Computed values

## 8H-ZnS [P63mc, #186], zinc antisite on the sulfur site (Zn_{S}), on the 2b lattice site, (x, y, z) = (1/3, 2/3, 0.22)
HSE06 results
E(2+/+) - E_VBM: 1.80 eV
E_CBM - E(2+/+): 1.59 eV
E(+/0) - E_VBM: 2.00 eV
E_CBM - E(+/0): 1.39 eV
E(0/-) - E_VBM: 2.96 eV
E_CBM - E(0/-): 0.43 eV

## (001) ZnCu2SiSe2S2 surface [C2, #5], top layer half a plane of Zn, then Se
r²SCAN results
mean E_surf: 0.53 J/m2
mean direction-averaged surface stress (tensile positive): 0.0 N/m

## (101) Mn2SmSi2 surface [I4/mmm, #139], top layer half a plane of Sm, then Mn
r²SCAN results
out-of-plane displacement of outer samarium atoms (positive away from the slab centre): -0.27 angstrom

## (101) tetragonal Cr2CuO4 surface [I41/amd, #141], top layer Cu, then 2 O, from the bulk band edges
r²SCAN results
electron affinity: 5.8 eV

## (100) SnZn5Nd2 surface [Cmcm, #63], top layer SnZn5Nd2, then SnZn5Nd2
r²SCAN results
isotropic part of the surface stress tensor (positive for tension): 1.3 N/m

## monoclinic HfO2 [P21/c, #14], sodium at an interstitial site (Na_{i})
r²SCAN with HSE06 band edges results
remark: further charges may be stable
number of unpaired electrons in the +1 charge state: 0.00
number of unpaired electrons in the 0 charge state: 1

## Ca3Si8P14 [P21/c, #14], phosphorus vacancy defect (Vac_{P}), crystallographic site 4e at (0.16, 0.55, 0.87), synthesis conditions most favoring the defect
r²SCAN with HSE06 band edges results
remark: further charges may be stable
formation energy at the VBM for charge state +1: 0.81 eV
formation energy at the VBM for charge state 0: 1.52 eV
formation energy at the VBM for charge state -1: 2.84 eV
formation energy at the VBM for charge state -2: 4.45 eV
formation energy at the VBM for charge state -3: 6.26 eV

## InBi2AgS5 [Cmc21, #36], self-trapped hole (STH)
r²SCAN results
remark: no self-trapped carrier was found
polaron self-trapping energy: 0.00 eV